{"formula": "Fe3Ni(02-21)", "sg": "R-3m, rhombohedral", "xc": "r²SCAN", "surface energy per unit area [J m-2]": 2.38}
{"formula": "spinel MgGa2O4", "sg": "Fd-3m", "xc": "HSE06", "computed smallest direct gap [eV]": 5.14, "computed E_g^SOC [eV]": 5.13}
{"formula": "hafnium carbodiimide", "sg": "P21/c, monoclinic", "xc": "HSE06", "computed E_gap [eV]": 2.91}
{"formula": "FeCo3", "sg": "P63/mmc, hexagonal", "xc": "r²SCAN", "calculated density [g/cc]": 8.74, "signed distance to the hull of all other phases (positive above) [meV per atom]": 173, "cohesive energy [eV atom⁻¹]": 4.63, "DOS at the Fermi level [per eV per atom]": 1.17}
{"formula": "CdGa2SiP4", "sg": "I-4", "case": "temperature: 300", "xc": "Boltzmann equation in PET-MAD, on a structure that the potential relaxed and DFT didn't", "mean phonon thermal conductivity κ_ph at 300 K from the Peierls-Boltzmann equation with a learned interatomic potential [W/mK]": 18.34, "κ_ph at 300 K along the most thermally conductive direction, from the BTE using a machine learning potential (MLP) [W/mK]": 19.71, "LTC in the most thermally resistive direction at 300 K from the phonon Boltzmann equation with MLIP force constants [W/mK]": 15.61, "max/min LTC anisotropy at 300 K (MLIP-BTE)": 1.26, "isotopically pure mean κ_L at 300 K (MLIP, BTE) [W/mK]": 18.96, "mean relative phonon linewidth at 300 K (BTE, machine-learning potential) [%]": 0.81}
{"formula": "K2Cu2ThS4", "sg": "C2/m, monoclinic", "xc": "r2SCAN+rVV10", "maximum zone-center phonon frequency without the nonanalytic correction [cm^-1]": 314}
{"formula": "γ-copper(I) iodide", "sg": "F-43m, cubic", "xc": "HSEsol", "E_f [eV atom⁻¹]": -0.36, "measured": "formation enthalpy = -67.8 kJ/mol (marshite, 298 K)"}
{"formula": "GeRe2O6", "sg": "P-31m, trigonal", "case": "temperature: 300", "xc": "r²SCAN", "c-axis lattice thermal conductivity at 300 K from the Boltzmann transport equation with r2SCAN [W/mK]": 34.48}
{"formula": "ordered Ag3Sn4.5Ge0.5P6", "sg": "I-4, tetragonal", "xc": "r2SCANh", "mean atomic volume [Å³ per atom]": 22.8}
{"formula": "ordered Sn0.5Ge0.5O2", "sg": "P2/c, monoclinic", "xc": "r²SCAN", "calculated density [g/cc]": 6.77, "signed distance to the hull of all other phases (positive above) [meV per atom]": 35, "cohesive energy [eV atom⁻¹]": 4.89}
{"formula": "CuGaAlF7", "sg": "Cc, monoclinic", "xc": "r2SCAN+D4", "rigidity modulus [GPa]": 29, "Young's modulus E [GPa]": 68}
{"formula": "NaCaLa6Al12Th8Si12O20", "sg": "R-3m, rhombohedral", "xc": "r2SCAN, with independent particles", "extinction coefficient k of the film at 365 nm": 1.88, "thin-film refractive index (n) at λ = 365 nm": 2.79}